GeBi2Te4, 2D form, +1% biaxial strain in its plane; PBEsol; ΔE vs. the undeformed cell 1.218 meV per atom; avg. in-plane σ_2D (tension > 0) 1.035 N/m
InScO3 in R32, no. 155, +2% biaxial strain in the (0001) plane, other dimensions held; SevenNet-0 (machine-learned potential); ΔE vs. the undeformed cell 12.18 meV per atom; mean in-plane stress (negative in compression) 7.436 GPa
D022 Ni3V in I4/mmm, no. 139, +0.5% uniaxial strain along [001]; PET-OMat-S (machine-learned potential); ΔE vs. the undeformed cell 0.169 meV per atom; uniaxial stress σ (positive in tension) 0.935 GPa
zinc-blende ZnS, -1% biaxial strain in the (001) plane; PBE; ΔE vs. the undeformed cell 0.966 meV per atom; mean in-plane stress (negative in compression) -0.846 GPa
Al2GaInO6 in R3, no. 146, -1% uniaxial strain along [0001]; r2SCAN; ΔE vs. the undeformed cell 0.953 meV per atom; uniaxial stress σ (positive in tension) -3.116 GPa
fluorite-type NiSi2, +2% biaxial strain in the (111) plane; GFN1-xTB (tight binding); ΔE vs. the undeformed cell 4.394 meV per atom; mean in-plane stress (negative in compression) 2.146 GPa
LaNi2Si in R-3m, +1.12% shear strain between [0001] and [11-20]; CHGNet 0.3.0 (machine-learned potential); ΔE vs. the undeformed cell 0.049 meV per atom; σ_shear 0.090 GPa
corundum-type Ta2Mg4O9, +2.4% biaxial strain in the (11-20) plane, other dimensions held; PBEsol; ΔE vs. the undeformed cell 12.62 meV per atom; mean in-plane stress (negative in compression) 7.832 GPa
MoCrN2 in P3m1, no. 156, +0.75% shear strain between [11-20] and [0001]; SevenNet-0 (machine-learned potential); ΔE vs. the undeformed cell 0.064 meV per atom; σ_shear 0.276 GPa
PtPd2Fe in Pmmm, no. 47, +1.6% uniaxial strain along [010], other dimensions held; SevenNet-l3i5 (machine-learned potential); ΔE vs. the undeformed cell 2.693 meV per atom; uniaxial stress σ (positive in tension) 3.674 GPa
TlFeO3 in R-3c, -3% biaxial strain in the (10-10) plane, other dimensions held; MACE-MPA-0 (machine-learned potential); ΔE vs. the undeformed cell 15.67 meV per atom; mean in-plane stress (negative in compression) -7.600 GPa
CdK2Se2O6 in R-3m, no. 166, -1% biaxial strain in the (0001) plane; PET-OMat-S (machine-learned potential); ΔE vs. the undeformed cell 1.237 meV per atom; mean in-plane stress (negative in compression) -1.171 GPa